With r²SCAN with HSE06 band edges, we obtain for a Pt_{i} center in sodium platinum selenide Na2PtSe2 (space group Cmc21) (remark: further charges may be stable) an unpaired-electron count n_unp at a net charge of +2 of 0.00, an unpaired-electron count n_unp at a net charge of +1 of 1 and an unpaired-electron count n_unp at a net charge of 0 of 0.00.

Calculations on a H_{i} center in Lu3B5O12 (space group Pmna) (at the chemical potential limit most favorable to the defect) with r²SCAN with HSE06 band edges yield a defect formation energy of the +1 charge state for EF at the valence band edge of -2.42 eV and a defect formation energy of the -1 charge state for EF at the valence band edge of 7.62 eV.

Calculations on a N_{B} center in wurtzite BN with HSE06 yield a (2−/−) thermodynamic transition level above the valence band edge of 5.02 eV and a (2−/−) thermodynamic transition level below the conduction band edge of 1.51 eV.

With r²SCAN+rVV10 with HSE06 band edges, we obtain for a Fe_{Zn} center in cadmium zinc selenide Cd4ZnSe5 (space group R3m) (at the chemical potential limit most favorable to the defect) a defect formation energy with EF halfway between the VBM and CBM of 0.28 eV.

With r²SCAN with HSE06 band edges, we obtain for a Ga_{As} center in zinc blende GaAs (at the chemical potential limit most favorable to the defect) (remark: further charges may be stable) a defect formation energy with EF halfway between the VBM and CBM of 1.27 eV.

Calculations on the (Al_{Ga} + Be_{Ga}) complex in monoclinic Ga2O3 with HSE06 yield an E_bind for (Al_{Ga}-Be_{Ga})^+ formed from Al_{Ga}^0 + Be_{Ga}^+ (> 0 is attractive) of 0.01 eV, an E_bind for (Al_{Ga}-Be_{Ga})^0 formed from Al_{Ga}^0 + Be_{Ga}^0 (> 0 is attractive) of -0.01 eV and an E_bind for (Al_{Ga}-Be_{Ga})^- formed from Al_{Ga}^0 + Be_{Ga}^- (> 0 is attractive) of -0.02 eV.

With r2SCAN, we obtain for Hg(OH)F(001) (space group P212121) (terminated by Hg over OHF, from the bulk band edges) an ionisation energy of 6.66 eV.

With HSE06, we obtain for Sb6O7(SO4)2(100) (space group Ccc2) (terminated by O over O, S, SbO, O, O, O, Sb, Sb and O, from the bulk band edges) an ionisation energy of 8.84 eV.

Calculations on the (112) face of barium chromium oxide Ba3CrO5 (space group I4/mcm) (terminated by half a layer of Ba over O) with r²SCAN+U yield an ESS − EV (filled surface states) of 0.10 eV and an isotropic surface stress f (tensile positive) of 0.0 N/m.

Calculations on the (110) face of chromium nickel arsenide CrNiAs2 (space group Pnnm) (terminated by As over 2 Cr and, on the other side, terminated by As over 2 Ni) with r2SCAN yield an average surface energy of the two slab faces of 1.08 J m-2 and a mean tensile surface stress averaged over in-plane directions of 1.4 N/m.

With r²SCAN with HSE06 band edges, we obtain for a Na_{K} center in K4(H2P2O7)2·H2O (space group C2/c) (Wyckoff position 8f (0.22, 0.41, 0.37), at the chemical potential limit most favorable to the defect) a defect formation energy with EF halfway between the VBM and CBM of 0.10 eV.

With r²SCAN with HSE06 band edges, we obtain for a v_{Rb} center in rubidium copper titanium sulfide Rb2Cu2TiS4 (space group P42/mcm) (at the chemical potential limit most favorable to the defect) (remark: further charges may be stable) a defect formation energy with EF halfway between the VBM and CBM of -0.50 eV.

Calculations on Sr2RhSbO6(001) (space group P21/c) (terminated by 2 O over RhSb, from the bulk band edges) with HSE06 yield a CBM depth below vacuum of 3.92 eV.

With r²SCAN+rVV10, we obtain for NiTeSe2 (space group P21) a calculated minimum direct band gap of 0.60 eV and a bandgap calculated with spin–orbit coupling (SOC) of 0.43 eV.

Calculations on La2MgNiO6 (space group R-3) with r2SCAN yield a calculated minimum direct band gap of 1.75 eV.

Calculations on the (001) face of tantalum chromium phosphide TaCrP (space group Pnma) (terminated by Cr over P) with r2SCAN yield a local moment on the chromium atoms nearest the surface of 3.41 μB.

With r2SCAN, we obtain for the (Ba_{Hf} + F_{i}) complex in monoclinic HfO2 (space group P21/c) (remark: Ba_Hf–F_i can rearrange into a lower defect; F_i can rearrange into a lower defect) an E_bind for (Ba_{Hf}-F_{i})^3- formed from Ba_{Hf}^2- + F_{i}^- (> 0 is attractive) of 0.54 eV.

With r²SCAN with HSE06 band edges, we obtain for a La_{i} center in layered perovskite La2Ti2O7 (space group P21) (remark: further charges may be stable) a (2+/3+) thermodynamic transition level above the valence band edge of 3.80 eV and a (2+/3+) thermodynamic transition level below the conduction band edge of 0.68 eV.

Calculations on the (110) face of gallium chromium niobium oxide GaCrNbO6 (space group P42nm) (terminated by 3 O over Ga2Cr2Nb2O6) with r2SCAN yield an isotropic surface stress f (tensile positive) of 1.5 N/m.

Calculations on Cr migration by the interstitial mechanism in GaSb (space group F-43m) (zinc-blende, charge +1, unpaired electrons: 5) with r2SCAN yield a migration barrier for 3D diffusion of 0.38 eV.

Calculations on Al on In's site next to Ga on In's site in bixbyite In2O3 (space group Ia-3) with PBE0 yield an E_bind for (Al_{In}-Ga_{In})^+ formed from Al_{In}^+ + Ga_{In}^0 (> 0 is attractive) of 0.12 eV and an E_bind for (Al_{In}-Ga_{In})^0 formed from Al_{In}^0 + Ga_{In}^0 (> 0 is attractive) of -0.14 eV.

With r²SCAN+rVV10, we obtain for the (010) face of cadmium thallium antimonide Cd3Tl2Sb3 (space group C2/m) (terminated by Cd3Tl2Sb3 over Cd3Tl2Sb3) an E_surf of 0.52 J m-2.

Calculations on a neutral v_{Sm} center in Sm4N2S3 (space group C2/m) (4i, frac. coords. 0.44 0 0.14, μ_Sm at the Sm-rich limit) with r2SCAN yield a defect formation energy of 7.97 eV.

Calculations on a v_{As} center in strontium aluminum arsenide Sr3Al2As4 (space group C2/c) (Wyck. 8f, x/a = 0.16, y/b = 0.08, z/c = 0.57) with DD-RSH-CAM (remark: further charges may be stable) yield an acceptor ionization energy (−/0) of 1.43 eV and a (−/0) thermodynamic transition level below the conduction band edge of 0.48 eV.